At the DFT-HSE06 level, NbTi3Si4 (Pmm2, No. 25) shows a calculated band gap of 0.00 eV.
According to HSE06+D3(BJ), ordered ZrS0.5Se0.5Te (P3m1, No. 156) (+1% uniaxial strain along [11-20], other dimensions held) has a calculated band gap of 0.00 eV.
At the DFT-r2SCAN level, ordered Ga0.75Al0.25As (Pmm2, No. 25) shows a calculated band gap of 1.31 eV. Experimentally, Ga0.75Al0.25As (alloy, F-43m) has a band gap of 1.81 eV (film, 300 K, direct, reflectivity).
According to PBEsol+DMFT, WMoO4 (Cmmm) (-2.25% uniaxial strain along [001], other dimensions held) has a calculated band gap of 0.00 eV.